First-principles data

[r2SCAN meta-GGA] LaAu2(SO4)4 in C2/m, at 600 K: median speed of heat-carrying phonons along the highest-κ direction = 1.6 km s⁻¹, median relaxation time of heat-carrying phonons along the highest-κ direction = 2.5 ps
[r²SCAN+rVV10] HfSeS in P3m1, at 300 K: median speed of the phonons responsible for heat conduction along the hardest heat-flow direction = 1.3 km s⁻¹, median τ of heat-carrying phonons along the direction of lowest κ = 90 ps
[r2SCAN meta-GGA] AlAsO4 in Cmmm, at 600 K: median speed of heat-carrying phonons along the highest-κ direction = 4.3 km s⁻¹, median relaxation time of heat-carrying phonons along the highest-κ direction = 2.7 ps
[r2SCAN meta-GGA] La3SbO4Cl4 in Pmm2, at 300 K: median speed of the phonons responsible for heat conduction along the hardest heat-flow direction = 1.6 km s⁻¹, median τ of heat-carrying phonons along the direction of lowest κ = 11 ps
[r2SCAN meta-GGA] Ta2O5 in Cmcm, at 300 K: median speed of the phonons responsible for heat conduction along the hardest heat-flow direction = 1.8 km s⁻¹, median τ of heat-carrying phonons along the direction of lowest κ = 14 ps
[r²SCAN+U] α-MnO2, at 300 K: median speed of the phonons responsible for heat conduction along the hardest heat-flow direction = 3.1 km s⁻¹, median τ of heat-carrying phonons along the direction of lowest κ = 52 ps
[r²SCAN+rVV10] BiInSe3 in R3m, at 300 K: median speed of the phonons responsible for heat conduction along the hardest heat-flow direction = 1.2 km s⁻¹, median τ of heat-carrying phonons along the direction of lowest κ = 40 ps
[r²SCAN+U+rVV10] CsVBr3 in P63/mmc, at 300 K: median speed of the phonons responsible for heat conduction along the hardest heat-flow direction = 1.1 km s⁻¹, median τ of heat-carrying phonons along the direction of lowest κ = 6.7 ps
[r²SCAN+rVV10] demicheleite-(I) (BiSI) in Pnma, at 300 K: median speed of the phonons responsible for heat conduction along the hardest heat-flow direction = 0.72 km s⁻¹, median τ of heat-carrying phonons along the direction of lowest κ = 12 ps
[r²SCAN+rVV10] TeSe in P1, at 600 K: median speed of heat-carrying phonons along the highest-κ direction = 1.6 km s⁻¹, median relaxation time of heat-carrying phonons along the highest-κ direction = 6.4 ps
[r2SCAN meta-GGA] Bi2SiO5 in Cmc21, at 300 K: median speed of the phonons responsible for heat conduction along the hardest heat-flow direction = 1.3 km s⁻¹, median τ of heat-carrying phonons along the direction of lowest κ = 7.0 ps
[r²SCAN+rVV10] Nb2NiSe2S4 in C2/m, at 600 K: median speed of heat-carrying phonons along the highest-κ direction = 2.8 km s⁻¹, median relaxation time of heat-carrying phonons along the highest-κ direction = 9.0 ps
[r²SCAN+rVV10] GePS in Pnna, at 600 K: median speed of heat-carrying phonons along the highest-κ direction = 2.5 km s⁻¹, median relaxation time of heat-carrying phonons along the highest-κ direction = 10 ps
[r2SCAN meta-GGA] KYSiS4 in P21, at 300 K: median speed of the phonons responsible for heat conduction along the hardest heat-flow direction = 1.4 km s⁻¹, median τ of heat-carrying phonons along the direction of lowest κ = 9.0 ps
[r²SCAN+rVV10] low-temperature GeS2 in Fdd2, at 300 K: median speed of heat-carrying phonons along the highest-κ direction = 1.3 km s⁻¹, median relaxation time of heat-carrying phonons along the highest-κ direction = 5.0 ps
[r2SCAN meta-GGA] ScWN3 in P21/m, at 600 K: median speed of heat-carrying phonons along the highest-κ direction = 2.6 km s⁻¹, median relaxation time of heat-carrying phonons along the highest-κ direction = 3.8 ps